{"compound": "Sn2Li2S3", "space_group": "C2/m", "method": "r²SCAN+rVV10, calibrated", "isomer shift δ(¹¹⁹Sn) [mm/s]": 2.86}
{"compound": "Sn2AuNi", "space_group": "P-3m1", "method": "r²SCAN+rVV10, calibrated", "isomer shift δ(¹¹⁹Sn) [mm/s]": 1.89}
{"compound": "Zr5Sn4", "space_group": "P63/mcm", "system": "element: Sn", "method": "r²SCAN+rVV10, calibrated", "isomer shift δ(¹¹⁹Sn) [mm/s]": 1.75}